Computed values

r2SCAN predicts that GeSi<sub>3</sub> (No. 63) has a longest Ge–X distance (X = first-shell neighbor) of 2.404 angstrom.
PBEsol gives SiGe (Pmma) (+2.4% biaxial strain in the (100) plane) a longest Ge–X distance (X = first-shell neighbor) of 2.461 angstrom and an out-of-plane strain ε<sub>⊥</sub> for the (100) orientation of -1.035 %.
PBEsol gives ZrTiSiGe (Pmm2) (+1.5% uniaxial strain along [100]) a longest Ge–X distance (X = first-shell neighbor) of 2.986 angstrom and an average strain perpendicular to the loading direction of -0.497 %.
r2SCAN gives Si<sub>5</sub>C<sub>4</sub>Ge (No. 44) a longest Ge–X distance (X = first-shell neighbor) of 2.291 angstrom.
PBEsol predicts that Ge3Si3C2 (Pmm2) has a longest Ge–X distance (X = first-shell neighbor) of 2.402 angstrom.
PBEsol predicts that W<sub>3</sub>GeSi<sub>5</sub> (No. 42) (under 7.5 GPa pressure) has a longest Ge–X distance (X = first-shell neighbor) of 2.625 angstrom and a ΔV/V<sub>0</sub> of -3.074 %.
PBE predicts that VGeSi (No. 22) (+0.8% equibiaxial strain in (010)) has a longest Ge–X distance (X = first-shell neighbor) of 2.775 angstrom and an out-of-plane strain ε<sub>⊥</sub> for the (010) orientation of -0.502 %.
PBEsol gives the lanthanum palladium iron germanide LaPdFeGe<sub>2</sub> (No. 22) (-1.6% equibiaxial strain in (001)) a longest Ge–X distance (X = first-shell neighbor) of 2.613 angstrom and an out-of-plane strain ε<sub>⊥</sub> for the (001) orientation of 1.798 %.
PBE predicts that CoPt<sub>3</sub>GeSi<sub>3</sub> (No. 6) (-2% equibiaxial strain in (010)) has a longest Ge–X distance (X = first-shell neighbor) of 2.773 angstrom and an out-of-plane strain ε<sub>⊥</sub> for the (010) orientation of 2.411 %.
PBE gives GeSi2 (Cm) (+0.8% uniaxial strain along [010]) a longest Ge–X distance (X = first-shell neighbor) of 2.485 angstrom and an average strain perpendicular to the loading direction of -0.136 %.
PBEsol predicts that GeSiO<sub>4</sub> (No. 65) (uniaxial [001] strain of +1.2%) has a longest Ge–X distance (X = first-shell neighbor) of 1.917 angstrom and an average strain perpendicular to the loading direction of -0.381 %.
PBEsol gives GeSi<sub>2</sub>O<sub>6</sub> (No. 5) (+0.8% equibiaxial strain in (100)) a longest Ge–X distance (X = first-shell neighbor) of 1.744 angstrom and an out-of-plane strain ε<sub>⊥</sub> for the (100) orientation of -0.420 %.
PBEsol predicts that GePb<sub>5</sub>C<sub>5</sub>Sn (No. 8) (+2% equibiaxial strain in (001)) has a longest Ge–X distance (X = first-shell neighbor) of 2.648 angstrom and an out-of-plane strain ε<sub>⊥</sub> for the (001) orientation of -0.938 %.
PBE predicts that GeSi<sub>2</sub>N<sub>4</sub> (No. 11) (-2% equibiaxial strain in (001)) has a longest Ge–X distance (X = first-shell neighbor) of 1.852 angstrom and an out-of-plane strain ε<sub>⊥</sub> for the (001) orientation of 1.449 %.
PBEsol gives Ti<sub>4</sub>Si<sub>3</sub>Ge (No. 10) (uniaxial [001] strain of +0.8%) a longest Ge–X distance (X = first-shell neighbor) of 2.976 angstrom and an average strain perpendicular to the loading direction of -0.298 %.
PBE gives Pb2GeSi5 (Cmm2) a longest Ge–X distance (X = first-shell neighbor) of 2.695 angstrom.
r2SCAN predicts that SnPbSi<sub>4</sub>Ge<sub>6</sub> (No. 6) (-3% equibiaxial strain in (010)) has a longest Ge–X distance (X = first-shell neighbor) of 2.656 angstrom and an out-of-plane strain ε<sub>⊥</sub> for the (010) orientation of 1.655 %.
PBE predicts that SiGe7 (Amm2) has a longest Ge–X distance (X = first-shell neighbor) of 2.498 angstrom.
PBEsol gives Si<sub>8</sub>C<sub>7</sub>Ge (No. 6) (uniaxial [010] strain of -0.75%) a longest Ge–X distance (X = first-shell neighbor) of 2.239 angstrom and an average strain perpendicular to the loading direction of 0.126 %.
PBEsol gives Sn<sub>2</sub>SiGe<sub>3</sub> (No. 44) (+1% equibiaxial strain in (001)) a longest Ge–X distance (X = first-shell neighbor) of 2.632 angstrom and an out-of-plane strain ε<sub>⊥</sub> for the (001) orientation of -0.872 %.
PBEsol gives Ge<sub>3</sub>SiO<sub>8</sub> (No. 65) (+1% equibiaxial strain in (001)) a longest Ge–X distance (X = first-shell neighbor) of 1.945 angstrom and an out-of-plane strain ε<sub>⊥</sub> for the (001) orientation of -0.574 %.
PBE predicts that germanium carbide (No. 6) (uniaxial [100] strain of -1%) has a longest Ge–X distance (X = first-shell neighbor) of 2.241 angstrom.
PBEsol gives HfSn2GeO8 (Pmmm) (+0.8% biaxial strain in the (100) plane) a longest Ge–X distance (X = first-shell neighbor) of 1.980 angstrom and an out-of-plane strain ε<sub>⊥</sub> for the (100) orientation of -0.521 %.
PBE gives Ge<sub>3</sub>Si<sub>3</sub>N<sub>8</sub> (No. 9) (+1% equibiaxial strain in (010)) a longest Ge–X distance (X = first-shell neighbor) of 1.892 angstrom and an out-of-plane strain ε<sub>⊥</sub> for the (010) orientation of -0.686 %.